DFT results

| compound | symmetry | theory | formation energy [eV/atom] |
|---|---|---|---|
| OsCuF₆ | P1̄ | r2SCAN+U | -1.88 |
| Sr2Ca2As2O | I4/mmm | DFT (r2SCAN) | -1.98 |
| Ru₂YSb | Fm3̄m | DFT (r2SCAN) | -0.46 |
| 3R-RhCuO₂ | - | r2SCANh | -0.87 |
| CsAsO₃ | Cmce | DFT (r2SCAN) | -1.64 |
| NbTlI₃BrCl₂ | P1 | vdW-DF-cx | -0.81 |
| AlMnGe | Imm2 | DFT (r2SCAN) | -0.07 |
| CoPt2 | Cmcm | DFT (r2SCAN) | -0.10 |
| MoHf₂C₃ | P6₃/mmc | DFT (r2SCAN) | -0.79 |
| TcPdAs6 | Pn-3 | revTPSS | -0.16 |
| AuHgCd | P3m1 | r2SCAN+rVV10 | 0.00 |
| Nb₃I₈ | P3m1 | r2SCAN+D4 | -0.66 |